Computed values

1. LaPdSn in P-62m, (10-10) surface, ending in half a plane of LaPdSn over Sn: r2SCAN mean tensile surface stress (τ_11 + τ_22)/2 1.0 N/m
2. Ba2AlS4 in P-1, (010) surface, ending in Ba over Ba and 3 S: r2SCAN+rVV10 mean tensile surface stress (τ_11 + τ_22)/2 0.1 N/m
3. orthorhombic ordered ZnTe0.8S0.2 in Imm2, No. 44, (100) facet, Zn5Te4S-terminated, with Zn5Te4S beneath: r2SCAN+rVV10 mean tensile surface stress (τ_11 + τ_22)/2 0.3 N/m
4. orthorhombic Mg2Au3Al in Cmmm, No. 65, (010) facet, Mg-terminated, with Au beneath: r2SCAN mean tensile surface stress (τ_11 + τ_22)/2 1.8 N/m
5. beta-Ag8SnSe6, (110) facet, Se-terminated, with Ag, Ag and Ag beneath: r2SCAN mean tensile surface stress (τ_11 + τ_22)/2 -0.3 N/m
6. rhombohedral Y4RhIr2 in R-3m, No. 166, (10-11) facet, Y-terminated, with Ir, Y and Rh beneath: r2SCAN mean tensile surface stress (τ_11 + τ_22)/2 0.7 N/m
7. CaMg2Rh in Pnma, (011) surface, ending in CaMg over Rh: r2SCAN mean tensile surface stress (τ_11 + τ_22)/2 0.6 N/m
8. tetragonal SrAu2InAl in P4/nmm, No. 129, (112) facet, Al-terminated, with Au beneath: r2SCAN mean tensile surface stress (τ_11 + τ_22)/2 0.9 N/m
9. orthorhombic Ba3Pd3In in Cmcm, No. 63, (001) facet, terminated by a half-occupied layer of BaPd, with Ba beneath: r2SCAN mean tensile surface stress (τ_11 + τ_22)/2 -0.2 N/m
10. cubic Cr3Pt in Pm-3n, No. 223, (111) facet, terminated by a half-occupied layer of Pt, with 3 Cr beneath: r2SCAN mean tensile surface stress (τ_11 + τ_22)/2 0.2 N/m
11. β-Y5Mg24, (100) facet, terminated by 2 Mg, with 2 Y beneath: r2SCAN mean tensile surface stress (τ_11 + τ_22)/2 0.4 N/m
12. hexagonal Ni6Si2B in P-62m, No. 189, (10-10) facet, Ni-terminated, with Si beneath: r2SCAN mean tensile surface stress (τ_11 + τ_22)/2 3.0 N/m
13. tetragonal Mn3Al5 in I4/mmm, No. 139, (101) facet, terminated by a half-occupied layer of Mn, with Al beneath: r2SCAN mean tensile surface stress (τ_11 + τ_22)/2 0.9 N/m
14. trigonal Sr3Mg2In in P-3m1, No. 164, (0001) facet, terminated by a half-occupied layer of Mg, with Sr and Mg beneath: r2SCAN mean tensile surface stress (τ_11 + τ_22)/2 0.7 N/m
15. tetragonal LaPt2ZnSi in P4/nmm, No. 129, (112) facet, Si-terminated, with Pt beneath: r2SCAN mean tensile surface stress (τ_11 + τ_22)/2 0.9 N/m
16. trigonal BaMg5Bi4 in P-3m1, No. 164, (10-12) facet, Mg-terminated, with Mg and Bi beneath: r2SCAN+rVV10 mean tensile surface stress (τ_11 + τ_22)/2 0.4 N/m
17. GaVO2 in R-3m, (01-15) surface, ending in half a plane of Ga over O: r2SCAN mean tensile surface stress (τ_11 + τ_22)/2 -1.0 N/m
18. Ti2VIn in P4/mmm, (101) surface, ending in half a plane of V over Ti: r2SCAN mean tensile surface stress (τ_11 + τ_22)/2 0.8 N/m
19. tetragonal ThSiSe in I4/mmm, No. 139, (103) facet, terminated by a half-occupied layer of Si, with Se beneath: r2SCAN mean tensile surface stress (τ_11 + τ_22)/2 1.3 N/m
20. AgSbTeO6 in P-31c, (11-24) surface, ending in O over AgSbTeO4: r2SCAN mean tensile surface stress (τ_11 + τ_22)/2 0.4 N/m
21. tetragonal Fe2MnGa in I4/mmm, No. 139, (112) facet, Fe2MnGa-terminated, with Fe2MnGa beneath: r2SCAN mean tensile surface stress (τ_11 + τ_22)/2 1.8 N/m
22. stannite Cu2CdSiTe4 in I-42m, (110) surface, ending in half a plane of Cu over Te: r2SCAN+rVV10 mean tensile surface stress (τ_11 + τ_22)/2 0.2 N/m
23. orthorhombic LaNiO3 in Pnma, No. 62, (001) facet, terminated by 2 O, with O beneath: r2SCAN mean tensile surface stress (τ_11 + τ_22)/2 0.9 N/m
24. trigonal Mg3Sb2 in P-3m1, No. 164, (0001) facet, Mg-terminated, with Sb beneath: r2SCAN+rVV10 mean tensile surface stress (τ_11 + τ_22)/2 0.1 N/m